Calculated properties

[ωB97M-V/SMD//B3LYP-D4] first transition state in the aqueous oxidation of the Ga-N bond of Ga(OH)2(H2O)-NH2 (a cluster model of GaN) by H2O2, 3 further explicit waters, etchant at 1 mol/L, multistep oxidation; at this point: Ga-O forms and 2 H transfers: WBI(Ga–N_leaving) = 0.41, intrinsic atomic orbital partial charge on the central gallium atom = 1.30 e, intrinsic atomic orbital (IAO) charge of the departing nitrogen = -0.77 e, forming-bond Ga–O Wiberg index = 0.35